{"formula": "monoclinic DyNbO4", "xc": "PBEsol", "enthalpy of formation [eV atom⁻¹]": -3.2}
{"formula": "Au1 Nb2 Ta3", "sg": "P4/mmm", "xc": "r2SCAN", "enthalpy of formation [eV atom⁻¹]": 0.0}